DFT results

Crystal & Symmetry & Theory & Remark & Heat of formation [eV/atom] \\
\hline
AgCo & R-3m & MACE-MPA-0 (machine-learned potential) & - & 0.4 \\
monoclinic O$_{2}$SnZn & Pm, no. 6 & MACE-MPA-0 (machine-learned potential) & doubtful: it includes the strain energy of another functional's geometry & -1.3 \\
tetragonal BiO$_{6}$Pb$_{2}$Ta & P4/mmm, no. 123 & PBE & doubtful: it includes the strain energy of another functional's geometry & -1.5 \\
CaMgAsBr & Pmm2 & r2SCAN & - & -1.3 \\
tetragonal strontium iron niobate (Sr$_{2}$FeNbO$_{6}$) & P4/mmm, no. 123 & LDA & doubtful: it includes the strain energy of another functional's geometry & -2.9 \\
rhombohedral Al$_{4}$As$_{5}$Ga & R3m, no. 160 & PET-OMat-S+D3(BJ) (machine-learned potential) & - & -0.4 \\
hexagonal Nb$_{5}$P$_{6}$ & P6$_{3}$/mcm, no. 193 & PBEsol & doubtful: it includes the strain energy of another functional's geometry & -0.7 \\
WMoO6 & P4/nmm & PBEsol & - & -2.1 \\
monoclinic Al$_{4}$GaN$_{6}$Y & Cm, no. 8 & PET-OMAD-S+D3(BJ) (machine-learned potential) & - & -1.3 \\
Li6CTe & P-6m2 & LDA & - & -0.2 \\
SrCaRu2O6 & Amm2 & TPSS & doubtful: it includes the strain energy of another functional's geometry & -1.8 \\
cubic AsNiRe & F$\bar{4}$3m, no. 216 & PBEsol & - & 0.7 \\
trigonal N$_{3}$Sc$_{2}$Y & P$\bar{3}$m1, no. 164 & PBEsol & - & -2.0 \\
trigonal C$_{8}$Si$_{7}$Ti & P3m1, no. 156 & LDA & - & -0.2 \\
rhombohedral BiFe$_{2}$O$_{6}$Ru & R3, no. 146 & r2SCAN & doubtful: it includes the strain energy of another functional's geometry & -1.3 \\
rhombohedral IrNiPt$_{2}$Si$_{2}$ & R$\bar{3}$m, no. 166 & LDA & - & -0.2 \\
monoclinic NbPtTe$_{4}$ & P2/m, no. 10 & PBE & doubtful: it includes the strain energy of another functional's geometry & -0.2 \\
Mg4SSe3 & Cm & PET-MAD-S 1.6 (machine-learned potential) & - & -1.5 \\
orthorhombic O$_{6}$Sn$_{2}$TiZr & Amm2, no. 38 & MACE-MPA-0 (machine-learned potential) & - & -2.5 \\
monoclinic Pt$_{5}$Te$_{4}$ & P2$_{1}$/c, no. 14 & TPSS & doubtful: it includes the strain energy of another functional's geometry & -0.2 \\
orthorhombic AlAs$_{3}$InSb & Imm2, no. 44 & PBEsol & - & 0.0 \\
La2GeSiO7 & Cm & SevenNet-l3i5 (machine-learned potential) & - & -2.9 \\
orthorhombic C$_{2}$GeSi$_{2}$Sn & Imm2, no. 44 & optB88-vdW & doubtful: it includes the strain energy of another functional's geometry & 0.4 \\
cubic AlO$_{3}$V & Pm$\bar{3}$m, no. 221 & PBEsol & - & -1.9 \\